Calculated properties

When the reaction CH3* + H* → CH4(g) (recombinative desorption) at two top atoms that face each other across a trough (Ge-CH3 and Ge-H) on H-covered Ge(110) surface, apart from the reacting sites (lateral cell area of 1.36 nm²) is calculated with RPBE//r2SCAN+rVV10 (remark: r2SCAN+rVV10 missed its lab check on barriers; a state with two lone dangling bonds may have a lower, spin-polarized form), the E_act, measured from the start of the reaction coordinate is 2.04 eV and the activation energy of the reverse reaction starting from the adsorbed products is 1.32 eV.
We ran RPBE//r2SCAN+rVV10 on the etch step F2(g) → F (on a further Ge) + F (on a further Si), with the surface's Ge-Si parted (the first reaction of F2 near the Si-Ge back bond of (*Ge)SiF3; once the site has reacted with 2 F2) on Si0.5Ge0.5(100)-(2×1), with one F on each dimer atom (near the site: one Ge atom starts bonded to Si at 2.36, Ge at 2.43, Ge at 2.44, Ge at 2.45 Å, 1.22 nm² cell) (remark: r2SCAN+rVV10 missed its lab check on barriers; another bond may react more easily; one random arrangement of the alloy; the saddle may be that of another motion) and found that its activation barrier relative to the adsorbed state is 0.19 eV, its energy of the TS referenced to the separated reactants is 0.31 eV, its reverse activation barrier, E_a,rev is 6.68 eV and its max_(i<j) (E_j − E_i) along the reaction path is 0.31 eV.
When the reaction N-H* + GeH4 → N-GeH3* + H2 (first ligand exchange) on β-Si3N4(0001) with NH2 at 6.0 × 10¹⁴ cm⁻² and NH at 6.0 × 10¹⁴ cm⁻² (lateral cell size 1.50 nm²) is calculated with HSE06-D3(BJ)//r2SCAN+rVV10 with a ωB97M-V cluster correction (remark: r2SCAN+rVV10 missed its lab check on barriers), the energy barrier relative to the adsorbed reactants is 2.00 eV, the E(TS) − E(separated reactants) is 1.72 eV, the E_a,rev (from adsorbed products) is 1.85 eV and the overall activation energy (maximum energy increase from any state to any later state, including desorption) is 2.00 eV.
We ran HSE06-D3(BJ)//r2SCAN+rVV10 with a ωB97M-V cluster correction on the reaction Sn-O-H* + InMe3 → Sn-O-InMe2* + CH4 (next cycle's ligand exchange; following O-H* + SnCl4 → O-SnCl3* + HCl and then O-SnCl3* + H2O → O-SnCl2(OH)* + HCl and then O-SnCl2(OH)* + H2O → O-SnCl(OH)2* + HCl and then O-SnCl(OH)2* + H2O → O-Sn(OH)3* + HCl; the grafted Sn is bonded to one O and one OH of the surface) on α-cristobalite SiO2(101) with 4.9 single silanols per nm² (1.63 nm² cell) (remark: r2SCAN+rVV10 missed its lab check on barriers; other bonds change too; the starting surface has a lower form) and found that its energy barrier relative to the adsorbed reactants is 0.87 eV, its E(TS) − E(separated reactants) is -0.18 eV, its E_a,rev (from adsorbed products) is 1.71 eV and its overall activation energy (maximum energy increase from any state to any later state, including desorption) is 0.87 eV.
When the etch step HCl(g) → Cl (on 1 Hf) + H (on 1 O), with the surface's Hf-F and Hf-F formed, and O-Hf and Hf-F parted (HCl splitting its H-Cl bond, starting over Hf and O) on fluorinated monoclinic HfO2(-111) surface at a F coverage of 18.3 nm⁻² (A = 1.31 nm² per surface cell) is calculated with ωB97M-V//r2SCAN+rVV10 (remark: not checked against measurements; a higher saddle may lie on the way; the saddle covers only a later part of the step; the surface is metastable, as it has a lower form), the activation barrier relative to the adsorbed state is 1.09 eV, the energy of the TS referenced to the separated reactants is 0.72 eV and the max_(i<j) (E_j − E_i) along the reaction path is 1.09 eV.
When the reaction SiH3CH3(g) → SiH2CH3* + H* (dissociative adsorption) at the two atoms of one dimer (bare Si and bare Si) on biaxially strained (+1.5%) clean Si(001)-(2×1) (lateral cell area of 2.44 nm²) is calculated with r2SCAN+rVV10 (remark: this method missed its lab check on barriers), the activation barrier relative to the adsorbed state is 0.28 eV and the ΔE‡_overall, largest rise from any state to a subsequent one is 0.28 eV.
When the ligand transfer F* + SnCl4 → Cl* + SnFCl3, which hands Cl to a top Al atom (originally bonded to 3 O and 3 F) on fluorinated α-Al2O3(0001) with 15.3 F/nm² (A = 1.37 nm² per surface cell) is calculated with r2SCAN+rVV10 (remark: this method missed its lab check on barriers; a lower path may exist; a surface atom is also pulled from its site), the activation barrier relative to the adsorbed state is 2.69 eV, the energy of the TS referenced to the separated reactants is 2.33 eV and the reverse activation barrier relative to an intermediate is 0.24 eV.
We ran HSE06-D3(BJ)//r2SCAN+rVV10 on the reaction WF6 → WF5* + F* (dissociative adsorption) on bare InAs(110) facet (lateral cell area of 1.57 nm²) (remark: r2SCAN+rVV10 missed its lab check on barriers) and found that its activation barrier relative to the adsorbed state is 0.80 eV, its apparent barrier referenced to separated reactants is 0.12 eV, its barrier for the reverse reaction is 0.34 eV and its ΔE‡_overall, largest rise from any state to a subsequent one is 0.80 eV.
When the reaction C2H5* + H* → C2H6(g) (recombinative desorption) at two bonded surface atoms (Ga-C2H5 and As-H) on otherwise clean GaAs(110) (1.35 nm² cell) is calculated with ωB97M-V//r2SCAN+rVV10 (remark: r2SCAN+rVV10 missed its lab check on barriers; a higher saddle may lie on the way), the E_act is 1.74 eV and the activation energy of the reverse reaction starting from the adsorbed products is 2.12 eV.
We ran HSE06-D3(BJ)//r2SCAN+rVV10 with a ωB97M-V cluster correction on the etch step (*Si)3CH + NF2(g) → (*Si)3C• + NHF2(g) (NF2• taking H) on 4H-SiC(000-1), with one H on each top C atom (0.98 nm² cell) (remark: r2SCAN+rVV10 missed its lab check on barriers; its electronic state is in doubt; on the hexagonally stacked one of this polytype's two terraces; semilocal DFT tends to lower or remove radicals' barriers) and found that its activation barrier relative to the adsorbed reactants is 1.01 eV and its overall activation energy (maximum energy rise from any state to any later state, desorption included) is 1.24 eV.